First-principles data

compound & system & theory & remark & energy of the vertical -1 → -2 charge transition level measured from the valence band edge of amorphous In2O3 [eV] & structural relaxation energy after vertical charging, q = -1 to q = -2 [eV] & energy of the vertical -2 → -1 charge transition level measured from the valence band edge of amorphous In2O3 [eV] & structural relaxation energy after vertical charging, q = -2 to q = -1 [eV] & mass-weighted structural difference between the equilibrium geometries in charge states -1 and -2 [amu^½ Å] \\
\hline
interstitial O near the interface of amorphous HfO2 on amorphous In2O3 & 6.8 Å into the amorphous In2O3 from interface 1, bonded to 1 In + 2 O at charge +2, bonded to 4 In at charge -2 & HSE06 & one site in one model; a metastable level; the glass itself may hold the carrier; includes a wider rearrangement of the stack; the defect moves or rebonds away from this site; not converged with the cell's size; its depth differs with its charge; this method missed its lab check; includes rebonding & 3.04 & 1.62 & 0.34 & 1.07 & 6.9 \\